Formula & Space group & Functional & Heat of formation [eV/atom] \\
\hline
In3GaAs4 & P3m1 & r²SCAN & -0.37 \\
Ta2LiCsO6 & Fm-3m & MACE-MPA-0 (machine-learned potential) & -2.60 \\
InScYN3 & Imm2 & MACE-MPA-0 (machine-learned potential) & -1.11 \\
Sn2ZnCdO6 & R3 & GGA-PBEsol & -1.56 \\